DFT results

Calculations on a Zn dopant on an Al site neighboring a F dopant on an O site in α-Al2O3 (most favourable atomic arrangement for each defect charge) with r²SCAN (remark: not checked against measurements) yield a relaxation volume (charge -2, Fermi level at the valence band top) of 11.9 Å³, a relaxation volume (charge -2, Fermi level at the conduction band bottom) of -4.0 Å³, a slope of the formation energy with tensile biaxial strain in the (001) plane (charge -2, Fermi level at the valence band top) of -493 meV/%, a slope of the formation energy with tensile strain under uniaxial stress along [100] (charge -2, Fermi level at the valence band top, minimum over orientations) of -218 meV/% and a slope of the formation energy with tensile strain under uniaxial stress along [100] (charge -2, Fermi level at the valence band top, maximum over orientations) of -149 meV/%.